DFT results

SCAN+rVV10 run on monoclinic Cs2AcLaS3O (space group Pm) finished: E_f = -2.34 eV atom⁻¹
DFT (PBEsol) run on trigonal CrTiSi3C5 (space group P3m1) finished: minimum optical phonon frequency ω_min at the Γ point (imaginary modes negative) = 80.95 cm^-1
DFT (r2SCAN) run on rhombohedral ordered GeS0.25Se0.25Te0.5 (space group R-3m) finished: E_f = -0.05 eV atom⁻¹
hybrid DFT (HSE06) run on tetragonal Y3Hg2Ga (space group P4/mmm), fixed Y3Au2Ga cell (remark: without LO-TO splitting) finished: maximum zone-center phonon frequency (no LO-TO splitting) = 173 cm^-1
hybrid DFT (HSE06) run on rhombohedral PdAu2Sn4 (space group R-3m), [0001] axis strained uniaxially by +3% finished: calculated electronic band gap = 0.00 eV
vdW-DF-C09 run on cubic ordered YSb0.25As0.75 (space group Pm-3m) finished: average volume per atom = 25.2 Å^3/atom
DFT (r2SCAN) run on C15 YbCo2 finished: density of states within about 0.2 eV of the Fermi energy = 1.422 states/eV per atom, degree of spin polarisation around E_F = -81.09 %, maximum spin magnetic moment on a single atom = 1.726 μB
r²SCAN+SOC run on Na2CaSnBr6 (space group R3) (remark: doubtful) finished: average electron effective mass = 1.74 m0